DFT results

With PET-OMAD-S (machine-learned potential), we obtain for a lithium substitutional on potassium (LiK) in potassium sodium niobate (KNaNb₂O₆) (Pm) (sublattice concentration 1/4) a substitutional energy of 0.21 eV.